First-principles data

Compound	Symmetry	System	Functional	Remark	Result
zinc-blende Si0.5Ge0.5	#216	Sb_Si center, an ordered alloy, charge +1	r2SCAN meta-GGA	such values missed their lab check; one k-point can split like atoms by about 0.3 eV	Ge 2p ΔBE (initial state, defective minus perfect crystal, 4-atom average at 2.6 Å from the defect center) 0.57 eV
K-Hg compound KHg2	#74	r2SCAN structure, axes a < b < c	LAK	-	Sharvin conductance per unit area through the (111) plane 0.414 ×10¹⁵ S/m²
amorphous In-Ga-Zn oxide (In:Ga:Zn = 10:1:1)	-	hydroxyl's O at interstitial H (charge -1; with two electrons trapped on metals)	r2SCAN ΔSCF	a learned potential made the glass; most sites may ionize in a larger cell; some sites aren't minima in HSE06; most sites include a lasting rearrangement of the glass; most sites are probably less stable than at charge +1	1σ spread of the O 1s core-level binding-energy shift over 17 sites 0.48 eV
gaseous TeH	-	name: tellurium monohydride	binary-encounter-Bethe (BEB) theory on Hartree-Fock orbitals with an ωB97M-V threshold	not checked against measurements	total ionization cross section at an incident electron energy of 70 eV 5.68 Å²; total ionization cross section at an incident electron energy of 100 eV 5.10 Å²; total ionization cross section at an incident electron energy of 200 eV 3.61 Å²; total ionization cross section at an incident electron energy of 500 eV 1.94 Å²; total ionization cross section at an incident electron energy of 1000 eV 1.13 Å²
amorphous In-Zn oxide (In:Zn = 1:1)	-	O atom (bonded to 4 In at 2.07 to 2.36 Å), defect-free, quenched sample 4	HSE06 on r2SCAN geometries	such values missed their lab check; a learned potential made the glass	¹⁷O QCC (C_Q) 3.17 MHz
methylated a-SiO2 (SiOCH model) with 2.8 Si-CH3 and 1.4 OH per nm²	-	reaction O-H* + Ru(tmm)(CO)3 → O-Ru(CO)3(tmm·H)* (Ru(tmm)(CO)3 = tricarbonyl(trimethylenemethane)ruthenium) at a full inhibitor layer of butyltrihydroxysilane (bound by Si(nBu)(OH)3 → SiC4H11O3* + H*; 2.8 per nm²), less one molecule per cell,, 1.45 nm² cell	r2SCAN+rVV10	a surface atom is drawn up, over an unknown barrier; an unconfirmed saddle; one patch of a glass that a learned potential made; the slab may have a lower form	H–C distance between the reacting atoms in the transition state 1.91 Å; Ru–O distance between the reacting atoms in the transition state 2.76 Å; O–H distance between the reacting atoms in the transition state 0.98 Å; Ru–C distance between the reacting atoms in the transition state 3.12 Å
gaseous MoCl3(PMe3)	-	name: trichloro(trimethylphosphine)molybdenum	ωB97M-V without VV10//ωB97X-D3(BJ)	a ground state's spin is unsure	permanent dipole moment (PDM) 6.09 D
single Ta atom on freestanding 1H-MoSe2 monolayer with an Se divacancy formed by removing the top and bottom Se atoms of one column	-	-	rev-vdW-DF2 on r2SCAN+rVV10 geometries	the same calculation in r2SCAN+rVV10 missed its lab check	maximum binding energy over all sites, relative to the free atom (positive = bound) 6.54 eV; saddle-point energy for passing through, measured from the free-atom limit -4.51 eV; energy of the lowest-energy site referenced to the adatom on the pristine sheet -4.21 eV; energy of the penetration transition state referenced to the adatom on the pristine sheet -2.17 eV